Computed values

When a neutral ruthenium-on-iridium antisite (next to 6 La and 1 Ru) in RhIr2RuLa6 (R3) (30-atom cell) is calculated with HSE06, the density of states N(E) averaged over approximately E_F ± 0.4 eV is 0.452 states/eV per atom.

When magnesium-site lead in spinel Mg2GeO4 (1 in 16) is calculated with HSE06, the cell length a is 8.339 Å, the average distance from the impurity site to the 6 nearest atoms is 2.370 Å and the lattice volume change on a per-atom basis is 3.360 %.

When Al3ZnMg3Ge2 (P31m) is calculated with r²SCAN+SOC, the density of states N(E) averaged over approximately E_F ± 0.4 eV is 0.262 states/eV per atom.

We ran PET-MAD-S 1.6+D3(BJ) (machine-learned potential) on ordered Hg0.2Zn0.8Te (I-4m2) and found that its G_Hill is 21.24 GPa, its VRH Young's modulus is 55.53 GPa, its elastic stiffness constant C11 is 81.22 GPa, its elastic stiffness constant C12 is 23.12 GPa, its elastic stiffness constant C13 is 39.51 GPa and its elastic stiffness constant C33 is 65.98 GPa.

We ran r²SCAN+rVV10 on oxygen-site bromine (site 2 of 4) in Ga2CuInO4 (P-1) (1 in 16) (remark: doubtful: it includes the strain energy of another functional's geometry) and found that its substitutional energy is 2.52 eV.

We ran HISS on Co3CsO6 (C2/m) and found that its total magnetic moment per atom is 0.20 Bohr magnetons per atom.

We ran PBEsol on Bi3Sr2 (Immm) and found that its bulk elastic modulus is 38 GPa.

We ran r²SCAN+rVV10 on the (110) face of Li2NaAsO4 (Pmn21) (8.4 Å film) and found that its electron affinity (EA) is 1.01 eV.

When the (10-10) face of SrBa2S3 (P-3m1) (15.2 Å film) is calculated with HLE17, the electron affinity (EA) is 2.51 eV.

When nitrogen-site chlorine in rocksalt HfN (1 in 27) is calculated with SCAN+rVV10 (remark: doubtful: it includes the strain energy of another functional's geometry), the substitutional energy is 5.59 eV.

When a neutral S vacancy (site 1 of 2) in a sheet of Pt2SSe3 (36-atom cell, from the pure elements) is calculated with PET-OMat-S (machine-learned potential), the defect formation enthalpy ΔH_f is 1.68 eV.

We ran r2SCAN on GaCr4AuS8 (F-43m) (remark: not the ground state) and found that its density of states N(E) averaged over approximately E_F ± 0.4 eV is 0.188 states/eV per atom, its spin polarization near the Fermi level is 59.76 % and its largest on-site spin moment is 2.892 μ_B.